Simulation summary

At the Stillinger-Weber (force field) level, ordered CdS0.5Se0.5 (space group #156) (ε_biax = +1.5% in the (11-20) plane) shows a total energy per atom referenced to zero strain of 4.352 meV/atom and a mean in-plane stress σ∥ (positive = tensile) of 1.759 GPa.

At the PBE level, SnMg4SiO8 (space group #216) (ε_biax = +3% in the (001) plane) shows a total energy per atom referenced to zero strain of 12.12 meV/atom and a mean in-plane stress σ∥ (positive = tensile) of 5.961 GPa.

According to PBE+D3(BJ), Mo2W2S7Se (space group #8) ([001] axis strained uniaxially by -1%) has a total energy per atom referenced to zero strain of 1.332 meV/atom and a stress along the uniaxial loading direction (positive for tension) of -2.277 GPa.

According to SevenNet-0 (machine-learned potential), TiTa2C3 (space group #71) (ε_biax = -0.5% in the (010) plane) has a total energy per atom referenced to zero strain of 1.064 meV/atom and a mean in-plane stress σ∥ (positive = tensile) of -3.162 GPa.

At the PBEsol level, Ba2ScTaO6 (space group Pmm2) (-3% biaxial strain in the (010) plane, other dimensions held) shows a total energy per atom referenced to zero strain of 36.42 meV/atom and a mean in-plane stress σ∥ (positive = tensile) of -15.05 GPa.

At the PBE+D3(BJ) level, cinnabar-type mercury monoxide (+1.5% uniaxial deformation along [1-100], cell otherwise fixed) shows a total energy per atom referenced to zero strain of 0.410 meV/atom and a stress along the uniaxial loading direction (positive for tension) of 0.702 GPa.

According to MACE-MPA-0 (machine-learned potential), SnGe2SiO8 (space group #12) ([001] axis strained uniaxially by -0.5%) has a total energy per atom referenced to zero strain of 0.160 meV/atom and a stress along the uniaxial loading direction (positive for tension) of -1.032 GPa.

At the PBE+D3(BJ) level, molybdenum sulfoselenide (MoSeS) (space group #12) (+2% biaxial strain parallel to (100), zero out-of-plane strain) shows a total energy per atom referenced to zero strain of 10.76 meV/atom and a mean in-plane stress σ∥ (positive = tensile) of 4.670 GPa.